Calculated properties

Formula & Symmetry & Case & Theory & Remark & Surface formation energy [J m-2] \\
\hline
Sr2CdO3(001) surface & No. 71 & 10.4-Å-thick slab & r2SCAN & - & 1.2 \\
Cs2PbZn2S4(010) surface & No. 12 & 8.1-Å-thick slab & PBEsol+D3(BJ) & doubtful: it includes the strain energy of another functional's geometry & 0.6 \\
ScRhGe(010) surface & No. 62 & 4.1-Å-thick slab & PBEsol & - & 1.8 \\
W7Mo5(100) surface & No. 12 & 20.0-Å-thick slab & HSE06 & doubtful: it includes the strain energy of another functional's geometry & 3.5 \\
NiB4 & R-3m & (11-20) surface, 7.2 Å film & PBEsol & - & 2.5 \\
PtSeTe(11-20) surface & No. 156 & 5.9-Å-thick slab & PBEsol & - & 0.9 \\
BeZn2Te3(100) surface & No. 44 & 10.4-Å-thick slab & LDA & doubtful: it includes the strain energy of another functional's geometry & 0.5 \\
LaPdSb2 & P4/nmm & (100) surface, 8.9 Å film & HSEsol & doubtful: it includes the strain energy of another functional's geometry & 1.0 \\